First-principles data

## U3LiK3S8 (space group R-3m)
r²SCAN+rVV10 results
electron effective mass in the ab plane: 3.1 mₑ

## Fr2LiYbCl6 (space group Fm-3m)
r²SCAN+rVV10 results
spontaneous magnetization: 0.041 T

## ScHf2Ti3 (space group P-62m)
DFT-r2SCAN results
color coordinate L*: 82
a* (CIELAB colour): 0.00
color parameter b*: 1
C*: 1

## BaSn (space group I41/amd)
DFT-r2SCAN results
zz component of the Ba electric-field-gradient tensor in its principal axis system: -3.43 ×10²¹ V/m²
EFG asymmetry parameter η at the Ba site: 0.71
absolute value of the nuclear quadrupole coupling constant of barium: 19.6 MHz
Ba NQR frequency ν_NQR (highest line): 10.6 MHz
zz component of the Sn electric-field-gradient tensor in its principal axis system: -21.8 ×10²¹ V/m²
EFG asymmetry parameter η at the Sn site: 0.80

## Sc2IrSi3 (space group Cm)
DFT-r2SCAN results
average partial charge on scandium by Bader partitioning: 1.55 e
average partial charge on iridium by Bader partitioning: -2.31 e
average partial charge on silicon by Bader partitioning: -0.26 e

## MoK2RbS4 (space group C2)
r²SCAN+rVV10 results
NN Mo–S separation: 2.23 Å
NN K–S separation: 3.09 Å
NN Rb–S separation: 3.23 Å

## Cs6BrCl5 (space group C2/m)
r²SCAN+rVV10 results
DOS effective mass m_d* of the conduction band: 0.41 mₑ
N_c at room temperature: 6.5e+18 cm^-3
energy separation to the next conduction band: 1.07 eV
m_h*: 5.7 mₑ
valence band DOS mass: 16 mₑ
VB effective density of states at room temperature: 1.5e+21 cm^-3

## Al4ZnPd3La2 (space group P-4m2)
DFT-r2SCAN results
unscreened free-carrier plasma energy ħω_p: 4.14 eV
smallest principal value of unscreened ħω_p: 3.19 eV
lowest plasmon frequency: 12.58 eV
−ε_1/ε_2 at 633 nm: 0.57
solar-weighted absorptance of an optically thick sample: 36 %
visible light transmission (VLT) through a 10 nm film: 34 %